First-principles data

With PBEsol ΔSCF on r²SCAN+rVV10 geometries, we obtain for a surface Ir atom (bonded to 9 Ir, and to Co of the adsorbate; level with the adsorbate-free surface's top heavy atom; one of 2 alike) beside intact adsorbed CoCp2 on clean Ir(111) surface (surface coverage 0.98 nm⁻²) (remark: its lab check passed, but had no case like this; partly dissociated, with a bond stretched by over 18%; may be in another magnetic state) a core-level Ir 4f7/2 binding energy (from the Fermi level, calibrated to one measured line) of 60.37 eV and a core-level Ir 4f7/2 binding-energy shift (relative to the substrate's own line) of -0.44 eV.